DFT results

1. a-InGaZnO₄ at a low density of 4.75 g/cm³, Zn atom (neighbours O at 1.90, 1.94, 2.01 and 2.04 Å; nearest metal In at 3.08 Å; 3.99 Å from the defect) at an O vacancy holding one H (charge 0; as H on metal; the missing O was bonded to 3 In; nearest metals In at 2.3 Å, In at 2.3 Å, In at 3.0 Å, Zn at 3.2 Å and Ga at 3.2 Å): r²SCAN (remark: a learned potential made the glass; this form is never the stable one in HSE06) net s spin on the atom (in its PAW sphere) 0.001 electrons, net p spin on the atom (in its PAW sphere) 0.001 electrons, net d spin on the atom (in its PAW sphere) 0.003 electrons
2. amorphous Ga-Zn oxide (Ga:Zn = 2:1), Ga atom (neighbours O at 1.81, 1.83, 1.90 and 1.99 Å; nearest metal Zn at 2.73 Å; 4.68 Å from the defect) at an O vacancy (charge +1; the missing O was bonded to 2 Ga and 1 Zn; nearest metals Ga at 1.8 Å, Zn at 1.9 Å, Ga at 2.2 Å, Ga at 2.7 Å and Zn at 3.3 Å): HSE06 on r2SCAN geometries (remark: a learned potential made the glass; this form is never the stable one in HSE06) net s spin on the atom (in its PAW sphere) 0.003 electrons, net p spin on the atom (in its PAW sphere) 0.003 electrons, net d spin on the atom (in its PAW sphere) 0.001 electrons
3. a-InGaZnO (In:Ga:Zn = 1:1:2), O atom (neighbours Zn at 1.90 Å (which has 2 O), Ga at 1.97 Å (5 O), Zn at 2.07 Å (3 O), Zn at 2.16 Å (5 O); 2.45 Å from the defect) at an O vacancy with one H 3.4 Å away (charge 0; as H on metal; the missing O was bonded to 1 Ga and 3 Zn; the metals nearest to the vacant site are Zn at 1.8 Å, Ga at 1.8 Å, Zn at 2.9 Å, Zn at 3.4 Å and Zn at 3.4 Å): HSE06 on r2SCAN geometries (remark: a learned potential made the glass; this form is never the stable one in HSE06) net s spin on the atom (in its PAW sphere) 0.004 electrons, net p spin on the atom (in its PAW sphere) 0.043 electrons
4. amorphous In-Ga-Zn oxide (In:Ga:Zn = 5:1:6), O atom (neighbours Zn at 1.97 Å (which has 5 O), In at 2.20 Å (6 O), In at 2.27 Å (4 O), In at 2.28 Å (5 O); 3.11 Å from the defect) at an O vacancy holding one H (charge 0; as H on metal; the missing O was bonded to 2 In and 2 Zn; nearest metals Zn at 1.9 Å, In at 2.0 Å, In at 2.0 Å, Zn at 2.3 Å and Zn at 3.1 Å): HSE06 on r2SCAN geometries (remark: a learned potential made the glass; it may ionize in a larger cell; this form is never the stable one in HSE06) net s spin on the atom (in its PAW sphere) 0.009 electrons, net p spin on the atom (in its PAW sphere) 0.090 electrons
5. indium gallium oxide (amorphous, 1 In per 2 Ga), In atom (neighbours O at 2.05, 2.11, 2.13, 2.25 and 2.26 Å; nearest metal Ga at 3.01 Å; 5.11 Å from the defect) at an O vacancy with one H 3.7 Å away (charge 0; as H on metal; the missing O was bonded to 3 Ga; the metals nearest to the vacant site are Ga at 1.8 Å, Ga at 1.9 Å, In at 2.7 Å, Ga at 2.9 Å and Ga at 3.8 Å): HSE06 on r2SCAN geometries (remark: a learned potential made the glass; this form is never the stable one in HSE06) net s spin on the atom (in its PAW sphere) 0.002 electrons, net p spin on the atom (in its PAW sphere) 0.001 electrons, net d spin on the atom (in its PAW sphere) 0.000 electrons
6. amorphous Ga-Zn oxide (Ga:Zn = 1:5), Zn atom (neighbours O at 1.93, 1.96 and 1.98 Å; H at 1.76 Å; nearest metal Ga at 2.97 Å; 1.76 Å from the defect) at an O vacancy holding one H (charge 0; as H on metal; the missing O was bonded to 2 Ga and 1 Zn; nearest metals Ga at 1.8 Å, Ga at 1.8 Å, Zn at 1.9 Å, Zn at 3.3 Å and Zn at 3.4 Å): LAK on r2SCAN geometries (remark: a learned potential made the glass; it may ionize in a larger cell; this form is never the stable one in HSE06) net s spin on the atom (in its PAW sphere) -0.003 electrons, net p spin on the atom (in its PAW sphere) 0.000 electrons, net d spin on the atom (in its PAW sphere) 0.010 electrons